We ran r2SCAN meta-GGA on FeNi2Au [Pmc21] and found that its density ρ is 12.12 g/cm3, its formation energy with respect to competing phases is 47 meV/atom, its cohesive energy is 4.39 eV per atom and its N(E_F) is 0.39 per eV per atom.
We ran r2SCAN meta-GGA on NiGe3 [P-3m1] and found that its density ρ is 6.93 g/cm3, its formation energy with respect to competing phases is 190 meV/atom, its cohesive energy is 4.01 eV per atom and its N(E_F) is 0.35 per eV per atom.
We ran r2SCAN meta-GGA on Na3TbHfO5 [P-1] and found that its density ρ is 6.22 g/cm3 and its formation energy with respect to competing phases is 21 meV/atom.
When YMgFe2 [Pmma] is calculated with r2SCAN meta-GGA, the density ρ is 4.89 g/cm3, the formation energy with respect to competing phases is 59 meV/atom, the cohesive energy is 3.79 eV per atom and the N(E_F) is 0.72 per eV per atom.
When Ba7Gd3Y3PtTe12 [R3] is calculated with r2SCAN meta-GGA, the density ρ is 5.77 g/cm3, the cohesive energy is 4.55 eV per atom and the N(E_F) is 0.127 per eV per atom.
We ran r2SCAN+rVV10 on YTaF8 [Pm-3m] and found that its density ρ is 5.79 g/cm3, its formation energy with respect to competing phases is 128 meV/atom and its cohesive energy is 5.76 eV per atom.
We ran r2SCAN+rVV10 on LaMg2GaO5 [P-1] and found that its density ρ is 5.34 g/cm3, its formation energy with respect to competing phases is 62 meV/atom and its cohesive energy is 5.77 eV per atom.
When HgNiSe2 [P3] (no spin) is calculated with r2SCAN+rVV10, the density ρ is 8.03 g/cm3, the cohesive energy is 3.02 eV per atom and the N(E_F) is 0.282 per eV per atom.
When V2MnB2 [P4/mbm] is calculated with r2SCAN meta-GGA, the density ρ is 6.43 g/cm3, the formation energy with respect to competing phases is 47 meV/atom, the cohesive energy is 5.68 eV per atom and the N(E_F) is 0.57 per eV per atom.
When Rb3Mg4Ga4NOF24 [Cm] is calculated with r2SCAN meta-GGA, the density ρ is 3.48 g/cm3, the formation energy with respect to competing phases is 32 meV/atom and the cohesive energy is 4.37 eV per atom.
We ran r2SCAN+U on Ag4Cu3F10 [Immm] and found that its density ρ is 6.10 g/cm3 and its formation energy with respect to competing phases is 51 meV/atom.
When FeMoO3 [R3c] is calculated with r2SCAN+U, the density ρ is 5.96 g/cm3 and the formation energy with respect to competing phases is 27 meV/atom.
When Pa2AlC2 [I4/mmm] is calculated with DFT (PBEsol), the density ρ is 10.63 g/cm3, the formation energy with respect to competing phases is -16 meV/atom and the N(E_F) is 0.70 per eV per atom.
We ran r2SCAN+rVV10 on MgZrSe3 [P21/m] and found that its density ρ is 4.89 g/cm3, its formation energy with respect to competing phases is 14 meV/atom and its cohesive energy is 4.70 eV per atom.
When Mg2Ta2O5 [C2/m] is calculated with r2SCAN meta-GGA, the density ρ is 8.20 g/cm3, the formation energy with respect to competing phases is 69 meV/atom and the cohesive energy is 6.49 eV per atom.
When Sc2ReOs4IrB2 [P4/mbm] is calculated with r2SCAN meta-GGA, the density ρ is 15.39 g/cm3, the cohesive energy is 7.27 eV per atom and the N(E_F) is 0.35 per eV per atom.